Cs₂LiScBr₆ (space group Fm-3m, no. 225) by r2SCAN with spin-orbit coupling, ΔSCF scaled to measurement => position of the A absorption band of Bi³⁺ 3.28 eV
Cs2HfO3 (space group Cmcm), ion: Bi3+ by r2SCAN with spin-orbit coupling, ΔSCF scaled to measurement => position of the A absorption band of Bi³⁺ 3.08 eV, Eem(Bi³⁺) 1.89 eV
Na₂HfO₃ (space group C2/m, no. 12) by r2SCAN with spin-orbit coupling, ΔSCF scaled to measurement => position of the A absorption band of Bi³⁺ 3.84 eV